Computed values

r2SCAN+rVV10 gives the reaction Ge-Se + HF → Ge-F + H-Se of one molecule with one Ge-Se bond in GeSe2 (amorphous) (in the product state after cleavage of one typical Ge–Se bond (length 2.41 Å, Ge–Se–Ge angle 103°, Ge center bound to 4 Se, departing Se to 2 Ge)) (remark: a learned potential made the glass) a distance between the attacked Ge and the leaving Se of 3.99 Å, a Ge(attacked)–F(molecule) distance of 1.80 Å, an interatomic distance between the reacting molecule's F and the migrating H of 4.11 Å and a distance d(Se–H) between the leaving and transferred atoms of 1.48 Å.